When an In atom (neighbours O at 2.12, 2.17, 2.19, 2.24, 2.24 and 2.25 Å; nearest metal In at 3.19 Å; 2.73 Å from the defect) at interstitial H (charge +1; as a hydroxyl; nearest metals In at 2.7 Å, In at 2.7 Å, Ga at 2.9 Å, In at 3.6 Å and Ga at 4.0 Å) in a-InGaZnO4 at a low density of 5.53 g/cm³ is calculated with LAK ΔSCF on r2SCAN geometries (remark: not checked against measurements; a learned potential made the glass; without the cell's charged background, about 0.2 eV higher per unit of positive charge), the In 3d core-level shift (CLS) from the mean In binding energy in the pristine film is 0.16 eV.